Simulation summary

[HSE06] zinc-blende ZnSe in F-43m, vacancy of Zn, in its lowest form at each charge (remark: it may have changed its form; a charge isn't stable at this strain; not checked against measurements): change in defect formation energy at -2% biaxial strain in the (001) plane, most favorable orientation, charge state -1, Fermi level at the VBM = -180 meV